Calculated properties

bare Ir(111), ordered monolayer of the phosphonic acid C7H9O3P (R-PO(OH)2 → RPO3H* + ½ H2, R = benzyl), 3.93 molecules per nm², 2 per cell by optB88-vdW on rev-vdW-DF2 geometries (remark: this kind of calculation missed its lab check; such changes were mostly too negative; noisy by about 0.05 eV) → change in work function after coating (Δφ) -2.22 eV
clean rutile TiO₂ (110) surface, ordered monolayer of the carboxylic acid C12H24O3 (R-COOH → RCOO* + H*, R = 11-hydroxyundecyl, H* on a surface anion), coverage 2.61 molecules nm⁻², 1 per surface cell by optB88-vdW on rev-vdW-DF2 geometries (remark: this kind of calculation missed its lab check; sensitive to the slab's thickness; such changes were mostly too negative) → work function change upon coating (vacuum level shift, no band bending) -1.21 eV